DFT results

Crystal, Symmetry, Method, net spin moment [μ_B/atom]
Mn₆Fe₅Ge, Immm, r2SCAN, 2.96
Hf2VS4Te2, P3m1, r²SCAN+D3(BJ), 0.14
Ru₃Cu₅Ni₄, P3m1, HSE03, 0.65
LiY2RuO6, C2/m, TASK, 0.30